First-principles data

| Crystal | Space group | System | Method | Remark | Result |
|---|---|---|---|---|---|
| GaAlAs<sub>2</sub> | No. 156 | +3.6% equibiaxial strain in (0001), other strain components zero | DFT-r2SCAN | - | avg. NN distance r<sub>NN</sub> 2.493 angstrom; shortest As–neighbor distance in the first coordination shell 2.491 angstrom; maximum first-shell bond length around arsenic 2.526 angstrom |
| MgGaAlO<sub>4</sub> | No. 74 | +3% equibiaxial strain in (001), other strain components zero | AM05 | - | calculated bandgap energy 3.40 eV |
| Pb2ScBiO6 | P4/mmm | at 6 GPa | WC | doubtful: the result may owe much to the strain of another method's geometry | calculated min. direct gap 0.155 eV |
| FeTaS4 | P-6m2 | +4.5% biaxial strain in the (0001) plane | DFT (LDA) | - | net magnetic moment μ 0.24 Bohr magnetons per atom |
| tetragonal WSi2 | I4/mmm | -1.5% biaxial strain in the (001) plane, other dimensions held | DFT-r2SCAN | - | density of states within about 0.2 eV of the Fermi energy 0.070 states/eV per atom |
| TiTaCN | No. 156 | - | DFT-PBE | - | density of states within about 0.2 eV of the Fermi energy 0.763 states/eV per atom; avg. Fermi velocity v<sub>F</sub> 2.519 10⁵ m/s |
| SrPd<sub>5</sub> | No. 191 | - | DFT-PBEsol | - | formation energy -0.33 eV/atom |
| Sn3Ge3N8 | C2 | - | DFT-r2SCAN | - | volume 13.0 Å3/atom |
| NiSi2 | Fm-3m | - | DFT-r2SCAN | - | density of states within about 0.2 eV of the Fermi energy 0.272 states/eV per atom; avg. Fermi velocity v<sub>F</sub> 6.682 10⁵ m/s |
| TaAg | No. 65 | - | TPSS | - | volume 17.4 Å3/atom |
| AuAg<sub>2</sub>Sn<sub>2</sub> | No. 41 | - | DFT-PBEsol | - | formation energy 0.04 eV/atom |
| monoclinic GaAlO3 | C2/m | -1.6% uniaxial strain along [100] | DFT-PBEsol | - | cell length a 11.91 angstrom; b-axis length 3.010 angstrom; c lattice constant 5.744 angstrom; density 4.800 g/cc; avg. NN distance r<sub>NN</sub> 1.808 angstrom; shortest O–neighbor distance in the first coordination shell 1.765 angstrom |